{"formula": "Ba2GeP2", "sg": "P21/c, no. 14", "xc": "DFT-HSE06", "volume [Å³/atom]": 29.8}
{"formula": "SrCuScTe3", "sg": "Cmcm", "xc": "phonons at Γ and the response to a field (r2SCAN+rVV10)", "static permittivity, as AMSET was given it": 20.0, "polar phonon's effective energy [meV]": 22}
{"formula": "Li2SrBr4", "sg": "Pnma, no. 62", "xc": "r2SCAN+rVV10", "formation energy [eV/atom]": -2.01}
{"formula": "CuCrTe2", "sg": "R3m, no. 160", "xc": "DFT-r2SCAN", "remark": "the magnetic order is undecided", "magnetic moment [μB/atom]": 0.76}